formula	case	theory	remark	log₁₀ of the reaction probability per gas-surface collision at 300 °C, without blocking by the layer
CH3OH* dissociation into CH3O* + H* on the Ru(10-15) surface at an acac coverage of 1.8 nm⁻²	1.69 nm² cell, acac: acetylacetonate	harmonic transition-state theory on rev-vdW-DF2	this method missed its lab check on clean surfaces' barriers; the barrier may be too high, as the path starts above the reactants' lowest state; any barrier to entering the layer is left out	-0.3